Simulation summary

Q: What does r²SCAN+rVV10//rev-vdW-DF2 give for the reaction Ti(CH3CH(CH3)O)3(CH3C(CH3)O)* → Ti(CH3CH(CH3)O)3* + CH3C(CH3)O* on Si/Ti-terminated Ti5Si3(0001) (remark: this method puts whole depositions too far uphill; run without spin, with rev-vdW-DF2's change with spin added; the program warned about an electronic state)?
A: The reaction energy at infinite separation of the adsorbed species is -1.64 eV.

Task: estimate the LAK on r²SCAN geometries result for a Zn atom (bonded to 4 O; to 5 O without the defect; 2.47 Å from the defect) at an O vacancy (charge +2; the missing O was bonded to 1 Ga and 3 Zn; nearest metals Zn at 2.4 Å, Zn at 2.5 Å, Zn at 2.6 Å, Ga at 2.7 Å and In at 3.1 Å) in amorphous In-Ga-Zn oxide (In:Ga:Zn = 3:2:1) (remark: such values missed their lab check; a learned potential made the glass).
Answer: ⁶⁷Zn NQCC (C_Q) 28.4 MHz

Task: estimate the ωB97M-V//ωB97X-D3(BJ) result for the gas-phase dissociative ionization e⁻ + Ta(CH2SiMe3)Cl4 → Ta(CH2SiMe3)Cl3⁺ + Cl + 2 e⁻ (remark: not checked against measurements).
Answer: thermochemical threshold Eth(0 K) 10.34 eV

Q: What does DD-PBE0 on HSE06 geometries give for a H–Be defect pair (H_i–Be_Ga) in β-Ga2O3 in C2/m, monoclinic (charge +1, spin 1/2, on the Ga site with 4 O at a mean 1.84 Å, about C1 symmetry, nucleus: Ga with 6 O at 1.91 to 2.11 Å, 2.11 Å from the atom with the most spin)?
A: The e²qQ/h for ⁶⁹Ga is 16.0 MHz and the net spin within the atom's Voronoi cell is -0.005 electrons.

Task: estimate the DFT (LDA) result for Pca2₁ HfO2 with Ba on 3.12% and Nb on 6.25% of the cation sites (zero external stress, single Hf29Nb2BaO64 SQS cell, concerted ferroelectric switching via tetragonal geometry) (remark: the same calculation in r2SCAN+rVV10 missed its lab check; real films switch at far lower fields).
Answer: intrinsic coercive field from the maximum slope of the switching path, forward 15.1 MV/cm and intrinsic coercive field from max. dE/dP along the path, backward switching 15.0 MV/cm

Task: estimate the DFT-r2SCAN result for a Hf atom (bonded to 7 O at 2.04 to 2.35 Å; bonded to the added O; 3.0 Å into the orthorhombic Hf0.5Zr0.5O2 from the electrode's outer plane that the polarization points towards) at interstitial O (1.2 Å outside the electrode's outer plane that the polarization points towards) in a stack of o-Hf0.5Zr0.5O2 layer with TiN(111) contacts on both sides and a surplus of 5.6 O atoms per nm² (remark: one small model of the interface; the oxide has a head-to-head domain wall; includes a wider rearrangement of the stack; atoms move off their sites).
Answer: topological (Bader) charge of Hf in the ground state 2.68 e

Q: What does optB88-vdW//rev-vdW-DF2 give for CH3CH2I adsorbed on Ir(111) precovered with 2.9 PF3 per nm² (1.03 nm² cell) (remark: the same calculation in rev-vdW-DF2 missed its lab check on clean surfaces)?
A: The adsorbate binding energy (negative = attractive) is -1.34 eV and the change in adsorbate binding energy from the clean surface (positive = weakened, negative = strengthened) is -0.21 eV.

Q: What does optB88-vdW//rev-vdW-DF2 give for the reaction CoCp(CO)2* → Co(CO)2* + (Cp)* on Si-terminated CoSi2(111) precovered with 3.4 (Cp) per nm² (1.49 nm² surface supercell) (remark: the same calculation in rev-vdW-DF2 missed its lab check on clean surfaces' barriers; the barrier may be far too high, as the path may not begin at the reactant's lowest pose; the layer rearranges into a higher form than its reference, and a lower one may exist; the search may have missed a lower arrangement of the layer; DFT didn't follow the whole path; it binds differently on the clean surface; the clean surface's value is doubtful)?
A: The transition-state destabilisation relative to the clean surface, both energies referenced to the gas (positive = less stable) is 1.55 eV.